r2SCAN+rVV10 with independent particles and HSE06's gap, at 589 nm gives SbAs3S6 in Pc (gap: HSE06, wavelength: 589, thickness: 500) a n at 589 nm (for ħω < direct Eg) of 2.84 and a birefringence Δn at 589 nm for a photon energy below the direct gap of 0.305. r2SCAN with independent particles and HSE06's gap, at 589 nm gives KCuThTeS2 in Cmcm (gap: HSE06, wavelength: 589, thickness: 500) a n at 589 nm (for ħω < direct Eg) of 2.59 and a birefringence Δn at 589 nm for a photon energy below the direct gap of 0.425.